Calculated properties

a-InGaZnO4 model prepared by cooling at 270 K/ps, O atom (bonded to 3 In and 1 Zn; 2.63 Å from the defect) at an O vacancy holding one H (charge -1; as H on metal; the missing O was bonded to 1 In, 1 Ga and 1 Zn; nearest metals Zn at 1.6 Å, In at 2.0 Å, Ga at 2.5 Å, Zn at 3.1 Å and Zn at 3.5 Å); DFT (r2SCAN) (remark: not checked against measurements; a learned potential made the glass; it may ionize in a larger cell; metals trap two of the electrons, and in HSE06 such forms are almost never as stable as charge +1; includes a lasting rearrangement of the glass; without the cell's charged background, about 0.2 eV higher per unit of positive charge; with the core hole its sign may differ); initial-state oxygen 1s core-electron binding energy minus its mean value in the film without defects -0.24 eV; initial-state O 1s core-level shift (CLS) from the same atom's binding energy in the pristine structure 0.28 eV
Mg_Si in NiSi2(111) (Si termination, depth 1.4 Å); rev-vdW-DF2; Δz of Mg from the topmost clean-surface atoms (positive outward) -1.44 Å; off-centre displacement of the magnesium atom 0.00 Å; Mg–Ni nearest-neighbour distance 2.44 Å; Mg–Si nearest-neighbour distance 2.67 Å; Mg Bader charge 1.49 e; max. host atom displacement 0.14 Å
gaseous ZnH(OtBu), name: (tert-butoxo)hydridozinc; CCSD(T)//ωB97X-D3(BJ) (remark: not checked against measurements); first vertical ionization energy 9.47 eV; IE_ad 9.08 eV
the reaction AlH(acac)* → Al(acac)* + H* on Rh(111), acac: acetylacetonate; harmonic transition-state theory on RPBE//rev-vdW-DF2; log10(kf/s⁻¹) at 200 °C 12.9; log10(kf/s⁻¹) at 300 °C 13.0; log10(kf/s⁻¹) at 400 °C 13.0; log₁₀(k_−1/s⁻¹), reverse step, per site with θ = 1 for each reacting adsorbate, T = 300 °C 13.1
Pca2_1 HfO2 (011) slab in vacuum (8 cation layers), polar along c, both faces bare and identified by their as-cleaved polarity; r2SCAN+rVV10 (remark: this method missed its lab check; the film left that phase as it relaxed, and what it became depends on the search); percentage change from bulk in the separation of cation layers 7 and 8 (labelled from the positively polarised face) -36.7 %
monoclinic ZrO2(010) between TiN(001) electrodes with 5.5 more O per nm², O atom (bonded to 4 Zr at 2.20 to 2.23 Å; 4.4 Å into the monoclinic ZrO2(010) from the electrode's outer plane) in a stack; PBEsol ΔSCF on r2SCAN geometries (remark: atoms' shifts narrowly missed their lab check; one small model of the interface; the oxide's binding energies are probably too high); XPS binding energy of O 1s with respect to the Fermi level, calibrated to a single experimental line 530.67 eV
reaction Si(CH3)3(N(CH3)2)* → Si(CH3)2(N(CH3)2)* + CH3* on Mo(110); rev-vdW-DF2 (remark: this method missed its lab check); forward barrier Ea,fwd, referenced to the adsorbed reactant 0.51 eV; transition-state energy referenced to the vapour-phase reactant -0.61 eV
Zr5Al4 [P63/mcm], r2SCAN structure; hybrid DFT (HSE06); product of bulk resistivity and electron mean free path for current along a, with constant mean free path 29.7 ×10⁻¹⁶ Ω m²; resistivity–mean free path product for transport along c, constant-λ approximation 12.8 ×10⁻¹⁶ Ω m²; ρ·λ (constant-MFP model, with ρ taken as 3/Tr σ) 20.6 ×10⁻¹⁶ Ω m²
InF3(01-12), reaction In(CO)* + CO(g) → In(CO)2* at a top In atom (originally bonded to 6 F), 1.17 nm² cell; RPBE//r2SCAN+rVV10 (remark: not checked against measurements; a state may be metastable); reaction energy of the ligand's uptake 1.92 eV
NH* + O* → OH* + N* on the Si-terminated IrSi(011) surface (b < a < c); harmonic transition-state theory on RPBE//rev-vdW-DF2; log10 of the forward rate constant in s⁻¹ at 200 °C, per site at unit coverages 12.5; log10 of the forward rate constant in s⁻¹ at 300 °C, per site at unit coverages 12.6; log10 of the forward rate constant in s⁻¹ at 400 °C, per site at unit coverages 12.6; log₁₀(k_−1/s⁻¹), reverse step, per site with θ = 1 for each reacting adsorbate, T = 300 °C 8.3
thermal ALD of Al3Sc on Al/Sc-terminated Al3Sc(111) from Sc(N(CH3)2)3, then AlI3, then H2, doses: 10 Pa for 2 s then 100 Pa for 10 s then 100 Pa for 10 s, with 5 s purges; a mean-field microkinetic model on rev-vdW-DF2 (worse than guessing on published processes) (remark: this model missed its lab check; growth from the precursor alone may be false; the model has no sink for the precursor's carbon, so any that stays limits growth; saturation is unsure, as dense layers rebuild the surface; no growth of Al3Sc, with solid C favoured; that may be false, as this functional puts deposition too far uphill; not yet steady); net Al growth per cycle at 200 °C -0.023 atoms/nm²; net Sc growth per cycle at 200 °C -0.0076 atoms/nm²
amorphous In-Ga oxide (In:Ga = 1:2), O atom (bonded to 2 In and 2 Ga; 3.70 Å from the defect) at interstitial H (charge -1; as a hydroxyl; nearest metals Ga at 2.5 Å, In at 2.6 Å, Ga at 2.7 Å, In at 2.7 Å and In at 3.5 Å); HSE06 on r2SCAN geometries (remark: such values missed their lab check; a learned potential made the glass; metals trap two of the electrons, and in HSE06 such forms are almost never as stable as charge +1; includes a lasting rearrangement of the glass); ¹⁷O quadrupole coupling C_Q (eQV_zz/h) 2.98 MHz
GaN [P63mc], aluminum on the gallium sublattice at a threading mixed dislocation with b = 1/3⟨11-23⟩, 1/3⟨11-23⟩ dislocation on (1-100), line parallel to [0001], energetically preferred core among those found, defect–defect distance along the line 10.4 Å; dielectric-dependent r2SCAN hybrid on r2SCAN geometries (remark: the same calculation in r2SCAN missed its lab check in Si; may not be converged with the cell's size); defect–dislocation interaction energy at defect charge q = 0, with attraction counted as positive 0.14 eV
amorphous mixed oxide of indium, gallium and zinc in the atomic proportions 5:1:3, O atom (bonded to 3 In and 1 Zn; 2.98 Å from the defect) at interstitial H (charge -1; as H on metal; nearest metals Zn at 1.7 Å, In at 2.0 Å, In at 3.0 Å, Zn at 3.1 Å and In at 3.5 Å); HSE06 on r2SCAN geometries (remark: such values missed their lab check; a learned potential made the glass; usually not the lowest form at this charge); ¹⁷O quadrupole coupling C_Q (eQV_zz/h) -3.82 MHz
wurtzite AlN co-doped with Ca (16.7% of cation sites) and Ti (16.7% of cation sites), (0001) monodomain film, in-plane biaxial strain +3%, a single quasi-random Al32Ca8Ti8N48 configuration; DFT-LDA (remark: the same calculation in r2SCAN+rVV10 missed its lab check); effective piezoelectric coefficient d33,f of a clamped film along the film normal 15.79 pm/V
polar orthorhombic (Pca21) ZrO2 with Sm on 6.25% of the cation sites and compensating vacancies on 1.56% of the O sites, stress-free, one quasi-random Zr30Sm2O63 cell; hybrid DFT (HSE06); mean static relative permittivity at constant strain 25.5; static dielectric tensor component ε11 at fixed strain, with 1 along the long axis a 21.3; clamped static relative permittivity along b 26.8; polar-axis (c) static dielectric constant, strain-clamped 28.4
(100)-oriented TiO2/SnO2 superlattice in the rutile structure, 1 and 1 cation planes in turn, stress-free, space group Cmm2, the ideal rutile cell's axes; DFT-LDA (remark: the same calculation in PBEsol on the r2SCAN+rVV10 structure missed its lab check); optical dielectric constant ε_opt (E ∥ a) 5.32; bb component of the electronic dielectric tensor 5.32; high-frequency relative permittivity parallel to the c axis 6.32
PF3 adlayer on the Co/Si-terminated CoSi2(110) surface, A = 1.21 nm²; rev-vdW-DF2; work function for an areal density of 5.8 adsorbates per nm² 5.57 eV; q_Bader per adsorbate (average, 5.8 nm⁻²) -0.09 e
intact Si–O bond close to the interface between amorphous SiO2 and the amorphous InGaZnO4 beneath it (model 2), 0.8 Å into the amorphous SiO2 from interface 2, total charge 0, reaction: Si-O + H2O → Si-OH + H-O; r2SCAN+rVV10 (remark: one path at one site in one model; an end point may not be fully relaxed; more than one step, with one saddle converged; not checked against measurements); barrier for the forward reaction 1.10 eV
HF-modified α-MoO3(010) (1.5 molecules/nm² adsorbed on the bare surface), reaction HF(g) → HF(surface, split or whole), cell area 1.29 nm²; rev-vdW-DF2//r2SCAN+rVV10 (remark: not checked against measurements; the slab may be too thin); mean energy of reaction for building up this coverage from zero -0.29 eV; average ΔE of reaction over the coverage range from 0.8 per nm² to the present coverage -0.38 eV
fluorinated bixbyite In2O3(111), with 3.4 F per nm², reaction InCl3* → In vacancy + InCl3(g) at a top In atom (originally bonded to 3 O and 3 F), 1.78 nm² cell; HSE06-D3(BJ)//r2SCAN+rVV10 (remark: not checked against measurements; a state may be metastable); etch product desorption energy 5.65 eV
intermediate of the gas-phase reaction MoCl5 + Si(NH2)3 → MoCl4 + SiCl(NH2)3, triplet, with both the old and the new bonds, off the path; second reactant: a molecular model of a K centre, which is a threefold Si with an unpaired electron; surface modeled: silicon nitride; ωB97M-V//ωB97X-D3(BJ) (remark: not checked against measurements); relative enthalpy at 298 K (vs. separated reactants) -326.9 kJ mol⁻¹
polar orthorhombic (Pca21) ZrO2 with Ce on 6.25% of the cation sites, (001) film at -1% biaxial strain, one quasi-random Zr30Ce2O64 cell, single domain, axis 1 the long one and 3 along the polarization as counted from fluorite; r2SCAN+rVV10 (remark: not checked against measurements); e33 -1.45 C/m²; e31 -1.18 C/m²; e32 -1.91 C/m²; e15 -0.11 C/m²; e24 0.79 C/m²
reaction H2O(a) → OH(a) + H(a) on δ-Ni2Si(100), Ni termination, b < a < c axis convention; RPBE//rev-vdW-DF2; forward barrier Ea,fwd, referenced to the adsorbed reactant 1.16 eV; transition-state energy referenced to the vapour-phase reactant 0.83 eV